With LDA, we obtain for V2B (I4/mcm) an atomic volume of 10.1 Å³/atom.
Calculations on ordered Cd0.5Hg0.5Se0.75Te0.25 (P3m1) with SevenNet-l3i5 (machine-learned potential) yield a bulk modulus K of 39 GPa.
Calculations on ordered TiSSe0.5Te0.5 (P3m1) with r2SCAN+rVV10 yield an E_form of -1.34 eV per atom.
Calculations on Cs2NaGaBr6 (Fm-3m) with PBEsol yield an E_form of -1.50 eV per atom.